First-principles data

harmonic transition-state theory on RPBE//rev-vdW-DF2 run on the reaction hfac* + CH3OH* → Hhfac* + CH3O* on Ru(0001), Hhfac: hexafluoroacetylacetone (enol), hfac: hexafluoroacetylacetonate finished: log10 of the backward rate constant in site⁻¹ s⁻¹ at 300 °C and unit coverages = 9.6